DFT results

crystal  space group  method  volume [Å³/atom]
Cu3InP2O8  C2/m  DFT-r2SCAN  11.4
Mg3Se2S  Cm  DFT-r2SCAN  24.9